Computed values

Task: estimate the r2SCAN with half a core hole result for an O atom (neighbours Ga at 1.87 Å (which has 4 O), Ga at 1.92 Å (5 O), Ga at 2.01 Å (5 O)) in amorphous In-Ga oxide (In:Ga = 1:1) (defect-free, quenched sample 7, 1 eV broadening, energy scale calibrated to ZnO's measured peak) (remark: such values missed their lab check; a learned potential made the glass).
Answer: O K-edge onset energy (σ = 0.25 Mb) 533.07 eV, O K-edge absorption centroid position in the 528–548 eV window 539.10 eV, photon energy of the 1st of 3 absorption maxima at the oxygen K edge 536.2 eV, position of the 2nd of 3 oxygen K-edge absorption peaks 538.1 eV and O K-edge XANES peak position (peak 3 of 3) 539.6 eV

Q: What does r2SCAN with a full core hole give for an O atom (neighbours Ga at 1.80 Å (which has 4 O), Zn at 1.91 Å (4 O), Zn at 1.92 Å (5 O); 3.78 Å from the defect) at an O vacancy (charge 0; the missing O was bonded to 2 Ga and 1 Zn; nearest metals Ga at 1.0 Å, Ga at 2.0 Å, Zn at 2.4 Å, Zn at 3.1 Å and Zn at 3.6 Å) in non-crystalline In–Ga–Zn oxide with [In]:[Ga]:[Zn] = 1:3:6 (1 eV broadening, energy scale calibrated to ZnO's measured peak) (remark: such values missed their lab check; a learned potential made the glass)?
A: The O K-edge onset energy (σ = 0.25 Mb) is 532.51 eV, the O K-edge absorption centroid position in the 528–548 eV window is 538.47 eV, the photon energy of the 1st of 2 absorption maxima at the oxygen K edge is 536.0 eV and the position of the 2nd of 2 oxygen K-edge absorption peaks is 545.8 eV.

Q: What does LAK with a full core hole on r2SCAN geometries give for the mean spectrum of 8 random O atoms in amorphous GaZnO_x (Ga/Zn = 2/1) (defect-free, quenched sample 2, 1 eV broadening, energy scale calibrated to ZnO's measured peak) (remark: such values missed their lab check; a learned potential made the glass)?
A: The O K-edge onset energy (σ = 0.25 Mb) is 532.40 eV, the O K-edge absorption centroid position in the 528–548 eV window is 538.65 eV and the E_peak of the O K-edge absorption (single peak) is 535.0 eV.

Q: What does r2SCAN with half a core hole give for an O atom (neighbours Ga at 1.85 Å (which has 4 O), In at 2.05 Å (5 O), In at 2.12 Å (6 O)) in non-crystalline In–Ga–Zn oxide with [In]:[Ga]:[Zn] = 3:2:1 (defect-free, quenched sample 4, 1 eV broadening, energy scale calibrated to ZnO's measured peak) (remark: such values missed their lab check; a learned potential made the glass)?
A: The O K-edge onset energy (σ = 0.25 Mb) is 531.89 eV, the O K-edge absorption centroid position in the 528–548 eV window is 538.91 eV, the photon energy of the 1st of 3 absorption maxima at the oxygen K edge is 533.8 eV, the position of the 2nd of 3 oxygen K-edge absorption peaks is 535.7 eV and the O K-edge XANES peak position (peak 3 of 3) is 539.6 eV.